1. Sn2CuCa (Cmcm): DFT (r2SCAN) volume-specific absorption cross-section σ_abs/V of a small sphere in H₂O (400–700 nm) 15 μm²/μm³, volume-specific absorption cross-section σ_abs/V of a small sphere in H₂O (700–1350 nm) 6.4 μm²/μm³
2. Zn2CuSc (F-43m): DFT (r2SCAN) K0 103 GPa
3. In2PdBaGe (I4mm): DFT (r2SCAN) magnitude of CQ(Pd) 58.5 MHz, highest NQR transition frequency for Pd 17.5 MHz, zz component of the In electric-field-gradient tensor in its principal axis system 9.75 ×10²¹ V/m², quadrupole asymmetry parameter for indium 0.23, magnitude of CQ(In) 182 MHz, highest NQR transition frequency for In 30.2 MHz
4. Rb2(NH3)2C2 (C2/m): DFT (r2SCAN) 1s-projected electron count per H site in the occupied bands 0.5, hydrogen 1s band centre (filled states only, valence band top at zero) -6.99 eV
5. Ga7Rb (R-3m): DFT (r2SCAN) E_f -0.15 eV/atom
6. YbCN2 (Pnma): DFT (r2SCAN) calculated direct gap Eg,dir with spin-orbit coupling included 0.27 eV
7. Hf3N2 (P-3m1): DFT (r2SCAN) 5d-projected electron count per Hf site in the occupied bands 2.6, centre of gravity of the occupied Hf 5d states with respect to the Fermi energy -3.07 eV, 2p-projected electron count per N site in the occupied bands 4.1, centre of gravity of the occupied N 2p states with respect to the Fermi energy -5.49 eV
8. Ag6SrSb2 (P4/mmm): DFT (r2SCAN) CIELAB lightness L* 73, color coordinate a* -3, yellowness (b*) -2, C*ab 4
9. Ir2CrTiB2 (P-62m): DFT (r2SCAN) (remark: metallic, and in good metals electrons carry most of the heat) Pugh's ratio B/G 1.70, longitudinal wave velocity 6.21 km s⁻¹, transverse sound velocity 3.56 km s⁻¹, mean sound velocity vm 3.96 km s⁻¹, Debye temperature (ΘD) 526 K, lower limit of lattice thermal conductivity 1.5 W/mK
10. SnCrMnO6 (P42nm): r²SCAN+U Pugh's ratio B/G 2.13, longitudinal wave velocity 8.08 km s⁻¹, transverse sound velocity 4.34 km s⁻¹, mean sound velocity vm 4.85 km s⁻¹, Debye temperature (ΘD) 664 K, lower limit of lattice thermal conductivity 2.0 W/mK
11. Pt4Ca3Ge4 (Immm): DFT (r2SCAN) D(EF) with spin-orbit interaction 0.40 per eV per atom
12. C14H28N2O8 (P-1): r²SCAN+rVV10 shear modulus 8.7 GPa, tensile modulus 23.0 GPa, ν 0.32, density 1.47 g/cm^3, K 20.1 GPa, A^U 3.5
13. Hf6IrN (P-1): DFT (r2SCAN) Hf 5d PDOS at EF (states/eV/Hf atom) 0.50, Ir 5d PDOS at EF (states/eV/Ir atom) 0.22, N 2p PDOS at EF (states/eV/N atom) 0.038
14. InTl2CsCl6 (R-3): hybrid DFT (HSE06) calculated electronic band gap 4.77 eV
15. Hf3IrC (Cmcm): DFT (r2SCAN) E_f -0.89 eV/atom
16. K2RbCsOCl2 (I4mm): r²SCAN+rVV10 minimum potassium–oxygen bond distance d_min 2.55 Å, minimum rubidium–oxygen bond distance d_min 2.65 Å, minimum cesium–oxygen bond distance d_min 2.73 Å, minimum potassium–chlorine bond distance d_min 3.34 Å